Simulation summary

r2SCAN+rVV10 run on AuPbTl₂Br₆ [P-1] finished: electron effective mass for density of states calculations = 3.6 mₑ, conduction band effective density of states N_c at 300 K = 1.7e+20 cm^-3, splitting between the lowest CB and the next like-spin CB = 2.10 eV, hole effective mass m_p* = 0.35 mₑ, m*_DOS,h = 1.3 mₑ, effective density of states at the valence band edge at 300 K = 3.5e+19 cm^-3
r²SCAN run on InAsO4·H2O [P-1] finished: G = 36.9 GPa, elastic modulus (E) = 89.5 GPa, Poisson's ratio = 0.21, density = 4.56 g cm⁻³, bulk modulus under hydrostatic loading = 48.4 GPa, universal anisotropy factor A_U = 1.2 [experiment: InAsO4(H2O) (triclinic): density = 4.598 g/cm³ (calculated from X-ray cell)]
r²SCAN run on PdSrSbO₆ [P312] finished: real dielectric function ε_1(633 nm) = 4.5, ε_2 at 633 nm = 0.40
r²SCAN run on Nb6RuAu [Pm-3] finished: Bader volume averaged over Nb sites = 15.7 Å^3, Bader volume averaged over Ru sites = 21.7 Å^3, Bader volume averaged over Au sites = 22.8 Å^3
r2SCAN+U run on MgCoGe2O6 [P21/c] finished: hole effective mass at 3 degrees from the crystallographic c direction = 7.2 mₑ, m_h* along b = 18 mₑ
HSE06 run on CaYAuTe2Se [Cmcm] finished: calculated E_g^dir = 1.33 eV, calculated band gap including spin-orbit coupling = 1.15 eV, calculated direct band gap with SOC = 1.15 eV
r²SCAN run on Ca₄GeAs [P4/mmm] finished: Ca 3d projected DOS at the Fermi level (states/eV per Ca atom) = 0.53, Ge 4s projected DOS at the Fermi level (states/eV per Ge atom) = 0.010, Ge 4p projected DOS at the Fermi level (states/eV per Ge atom) = 0.072, As 4s projected DOS at the Fermi level (states/eV per As atom) = 0.006, As 4p projected DOS at the Fermi level (states/eV per As atom) = 0.029
r2SCAN+rVV10 run on Sn₂Sr₅As₆ [Pbam] finished: B/G = 1.69, longitudinal sound velocity v_L = 4.02 km s⁻¹, transverse sound velocity = 2.31 km s⁻¹, average speed of sound = 2.57 km s⁻¹, Debye temperature T_D = 249 K, κ_L,min = 0.51 W/m·K